1. AsSc4Se3 [#139]: r²SCAN Fermi-level DOS projected onto Sc 3d orbitals (per eV per Sc atom) 0.80, Fermi-level DOS projected onto As 4s orbitals (per eV per As atom) 0.003, Fermi-level DOS projected onto As 4p orbitals (per eV per As atom) 0.057, Fermi-level DOS projected onto Se 4p orbitals (per eV per Se atom) 0.053
2. AsBa6I3Pt2 [#12]: r2SCAN+rVV10 Fermi-level DOS projected onto Ba 5d orbitals (per eV per Ba atom) 0.90, Fermi-level DOS projected onto Pt 5d orbitals (per eV per Pt atom) 0.031, Fermi-level DOS projected onto As 4s orbitals (per eV per As atom) 0.017, Fermi-level DOS projected onto As 4p orbitals (per eV per As atom) 0.32, Fermi-level DOS projected onto I 5p orbitals (per eV per I atom) 0.056
3. HfNi8Y3 [#160]: r²SCAN Fermi-level DOS projected onto Y 4d orbitals (per eV per Y atom) 0.44, Fermi-level DOS projected onto Hf 5d orbitals (per eV per Hf atom) 0.66, Fermi-level DOS projected onto Ni 3d orbitals (per eV per Ni atom) 0.41
4. AgAl4Ge3La2 [#115]: r²SCAN Fermi-level DOS projected onto La 5d orbitals (per eV per La atom) 0.63, Fermi-level DOS projected onto La 4f orbitals (per eV per La atom) 0.15, Fermi-level DOS projected onto Ag 4d orbitals (per eV per Ag atom) 0.056, Fermi-level DOS projected onto Al 3p orbitals (per eV per Al atom) 0.22, Fermi-level DOS projected onto Ge 4s orbitals (per eV per Ge atom) 0.084, Fermi-level DOS projected onto Ge 4p orbitals (per eV per Ge atom) 0.15
5. V4WZr [#216]: r²SCAN Fermi-level DOS projected onto Zr 4d orbitals (per eV per Zr atom) 0.80, Fermi-level DOS projected onto V 3d orbitals (per eV per V atom) 1.45, Fermi-level DOS projected onto W 5d orbitals (per eV per W atom) 0.86
6. Co2NiPt9 [P4/mmm]: r²SCAN Fermi-level DOS projected onto Co 3d orbitals (per eV per Co atom) 0.61, Fermi-level DOS projected onto Ni 3d orbitals (per eV per Ni atom) 2.06, Fermi-level DOS projected onto Pt 5d orbitals (per eV per Pt atom) 0.90
7. VCrC [Fdd2]: r²SCAN Fermi-level DOS projected onto V 3d orbitals (per eV per V atom) 0.74, Fermi-level DOS projected onto Cr 3d orbitals (per eV per Cr atom) 0.87, Fermi-level DOS projected onto C 2p orbitals (per eV per C atom) 0.066
8. AuCa2Ge4Ir3 [#115]: r²SCAN Fermi-level DOS projected onto Ca 3d orbitals (per eV per Ca atom) 0.39, Fermi-level DOS projected onto Ir 5d orbitals (per eV per Ir atom) 0.69, Fermi-level DOS projected onto Au 5d orbitals (per eV per Au atom) 0.23, Fermi-level DOS projected onto Ge 4s orbitals (per eV per Ge atom) 0.039, Fermi-level DOS projected onto Ge 4p orbitals (per eV per Ge atom) 0.43
9. Hf2ScZr4 [#166]: r²SCAN Fermi-level DOS projected onto Sc 3d orbitals (per eV per Sc atom) 1.14, Fermi-level DOS projected onto Hf 5d orbitals (per eV per Hf atom) 0.51, Fermi-level DOS projected onto Zr 4d orbitals (per eV per Zr atom) 0.85
10. Ga2MgRh3 [#123]: r²SCAN Fermi-level DOS projected onto Rh 4d orbitals (per eV per Rh atom) 0.30, Fermi-level DOS projected onto Ga 4s orbitals (per eV per Ga atom) 0.014, Fermi-level DOS projected onto Ga 4p orbitals (per eV per Ga atom) 0.086
11. PdRuF5 [P-1]: r²SCAN Fermi-level DOS projected onto Pd 4d orbitals (per eV per Pd atom) 0.61, Fermi-level DOS projected onto Ru 4d orbitals (per eV per Ru atom) 0.64, Fermi-level DOS projected onto F 2p orbitals (per eV per F atom) 0.039
12. Bi3Y [#25]: r2SCAN+rVV10 Fermi-level DOS projected onto Y 4d orbitals (per eV per Y atom) 0.025, Fermi-level DOS projected onto Bi 6s orbitals (per eV per Bi atom) 0.009, Fermi-level DOS projected onto Bi 6p orbitals (per eV per Bi atom) 0.085
13. HfRhSi [#62]: r²SCAN Fermi-level DOS projected onto Hf 5d orbitals (per eV per Hf atom) 0.91, Fermi-level DOS projected onto Rh 4d orbitals (per eV per Rh atom) 0.60, Fermi-level DOS projected onto Si 3p orbitals (per eV per Si atom) 0.29
14. MgPd3P2 [C2/m]: r²SCAN Fermi-level DOS projected onto Pd 4d orbitals (per eV per Pd atom) 0.23, Fermi-level DOS projected onto P 3p orbitals (per eV per P atom) 0.33
15. La6P2Sb3Te [#12]: r2SCAN+rVV10 Fermi-level DOS projected onto Te 5p orbitals (per eV per Te atom) 0.042
16. Mo5Nb3 [#44]: r²SCAN Fermi-level DOS projected onto Nb 4d orbitals (per eV per Nb atom) 0.39, Fermi-level DOS projected onto Mo 4d orbitals (per eV per Mo atom) 0.40
17. PtSr4Zn3 [#25]: r²SCAN Fermi-level DOS projected onto Sr 4d orbitals (per eV per Sr atom) 0.75, Fermi-level DOS projected onto Pt 5d orbitals (per eV per Pt atom) 0.14, Fermi-level DOS projected onto Zn 3d orbitals (per eV per Zn atom) 0.006
18. CuPdZn2 [#123]: r²SCAN Fermi-level DOS projected onto Pd 4d orbitals (per eV per Pd atom) 0.23, Fermi-level DOS projected onto Cu 3d orbitals (per eV per Cu atom) 0.12, Fermi-level DOS projected onto Zn 3d orbitals (per eV per Zn atom) 0.008
19. IrPtZn4Ge2 [P-6m2]: r²SCAN Fermi-level DOS projected onto Ir 5d orbitals (per eV per Ir atom) 0.24, Fermi-level DOS projected onto Pt 5d orbitals (per eV per Pt atom) 0.13, Fermi-level DOS projected onto Zn 3d orbitals (per eV per Zn atom) 0.004, Fermi-level DOS projected onto Ge 4s orbitals (per eV per Ge atom) 0.081, Fermi-level DOS projected onto Ge 4p orbitals (per eV per Ge atom) 0.22
20. CaGePtZn2 [#44]: r²SCAN Fermi-level DOS projected onto Ca 3d orbitals (per eV per Ca atom) 0.46, Fermi-level DOS projected onto Pt 5d orbitals (per eV per Pt atom) 0.37, Fermi-level DOS projected onto Zn 3d orbitals (per eV per Zn atom) 0.014, Fermi-level DOS projected onto Ge 4s orbitals (per eV per Ge atom) 0.043, Fermi-level DOS projected onto Ge 4p orbitals (per eV per Ge atom) 0.57
21. La8As3SeS4 [R-3m]: r2SCAN+rVV10 Fermi-level DOS projected onto La 5d orbitals (per eV per La atom) 0.50, Fermi-level DOS projected onto La 4f orbitals (per eV per La atom) 0.10, Fermi-level DOS projected onto As 4s orbitals (per eV per As atom) 0.001, Fermi-level DOS projected onto As 4p orbitals (per eV per As atom) 0.072, Fermi-level DOS projected onto Se 4p orbitals (per eV per Se atom) 0.053, Fermi-level DOS projected onto S 3p orbitals (per eV per S atom) 0.041
22. LiPt2 [#227]: r²SCAN Fermi-level DOS projected onto Pt 5d orbitals (per eV per Pt atom) 0.44
23. Y4Ni10Ga21 [C2/m]: r²SCAN Fermi-level DOS projected onto Y 4d orbitals (per eV per Y atom) 0.38, Fermi-level DOS projected onto Ni 3d orbitals (per eV per Ni atom) 0.32, Fermi-level DOS projected onto Ga 4s orbitals (per eV per Ga atom) 0.038, Fermi-level DOS projected onto Ga 4p orbitals (per eV per Ga atom) 0.18
24. Au7Pd4Y [#2]: r²SCAN Fermi-level DOS projected onto Y 4d orbitals (per eV per Y atom) 0.40, Fermi-level DOS projected onto Pd 4d orbitals (per eV per Pd atom) 0.26, Fermi-level DOS projected onto Au 5d orbitals (per eV per Au atom) 0.089
25. BiCa2O6Pt [#14]: r²SCAN Fermi-level DOS projected onto Ca 3d orbitals (per eV per Ca atom) 0.007, Fermi-level DOS projected onto Bi 6s orbitals (per eV per Bi atom) 0.12, Fermi-level DOS projected onto Bi 6p orbitals (per eV per Bi atom) 0.002, Fermi-level DOS projected onto Pt 5d orbitals (per eV per Pt atom) 0.11, Fermi-level DOS projected onto O 2p orbitals (per eV per O atom) 0.078
26. CuVO3 [Im-3]: r²SCAN Fermi-level DOS projected onto Cu 3d orbitals (per eV per Cu atom) 0.27, Fermi-level DOS projected onto V 3d orbitals (per eV per V atom) 0.82, Fermi-level DOS projected onto O 2p orbitals (per eV per O atom) 0.072
27. LaYIn3 [Cmcm]: r²SCAN Fermi-level DOS projected onto La 5d orbitals (per eV per La atom) 0.76, Fermi-level DOS projected onto La 4f orbitals (per eV per La atom) 0.086, Fermi-level DOS projected onto Y 4d orbitals (per eV per Y atom) 0.98, Fermi-level DOS projected onto In 5s orbitals (per eV per In atom) 0.027, Fermi-level DOS projected onto In 5p orbitals (per eV per In atom) 0.25
28. Mg5Pt [#63]: r²SCAN Fermi-level DOS projected onto Pt 5d orbitals (per eV per Pt atom) 0.12
29. RhP2 (rhodium diphosphide) [#58]: r²SCAN Fermi-level DOS projected onto Rh 4d orbitals (per eV per Rh atom) 0.33, Fermi-level DOS projected onto P 3p orbitals (per eV per P atom) 0.23
30. TaZn8 [#139]: r²SCAN Fermi-level DOS projected onto Ta 5d orbitals (per eV per Ta atom) 1.47, Fermi-level DOS projected onto Zn 3d orbitals (per eV per Zn atom) 0.013
31. Fe2PSiY [#107]: r²SCAN Fermi-level DOS projected onto Y 4d orbitals (per eV per Y atom) 0.39, Fermi-level DOS projected onto Fe 3d orbitals (per eV per Fe atom) 0.85, Fermi-level DOS projected onto Si 3p orbitals (per eV per Si atom) 0.10, Fermi-level DOS projected onto P 3p orbitals (per eV per P atom) 0.092
32. BaCuZn2 [R-3m]: r²SCAN Fermi-level DOS projected onto Ba 5d orbitals (per eV per Ba atom) 1.22, Fermi-level DOS projected onto Cu 3d orbitals (per eV per Cu atom) 0.096, Fermi-level DOS projected onto Zn 3d orbitals (per eV per Zn atom) 0.009